Computed values

| formula | symmetry | case | lab value | functional | result |
|---|---|---|---|---|---|
| CdCu2S2SnTe2 | Fmm2 | at 1 GPa | - | HSE06 | calculated smallest direct gap 0.587 eV |
| BiF6Tl | R-3 | +2.4% biaxial strain in the (10-10) plane, other dimensions held | - | PBEsol | calculated smallest direct gap 2.836 eV |
| ILi | P-3m1 | +1% uniaxial strain along [1-100] | unstrained ILi (NaCl structure, Fm-3m): band gap 6.1 eV | r²SCAN | calculated smallest direct gap 4.883 eV |
| BeO | P4_2/mnm | +2.4% biaxial strain in the (001) plane | unstrained BeO (wurtzite, P63mc): band gap 10.63 eV (77 K, direct) | HSE06 | calculated smallest direct gap 8.772 eV |
| tetragonal CHN | I4mm | at 3 GPa | - | GLLB-SC | calculated smallest direct gap 9.371 eV |
| Br5GaH2 | P1 | - | - | DD-r2SCANH | calculated smallest direct gap 6.314 eV |
| CdI6Sr2 | P-31m | at 1.5 GPa | - | RS-DDH | calculated smallest direct gap 3.923 eV |
| Ga2Al3As5 | Cm | - | - | HSE03 | calculated smallest direct gap 1.984 eV; hole mass (harmonic mean over directions) 0.205 m_e; shear modulus (Hill average) 44.98 GPa; Young's modulus (Hill average) 112.0 GPa; Poisson's ratio (Hill average) 0.245; Vickers hardness (empirical estimate) 6.792 GPa |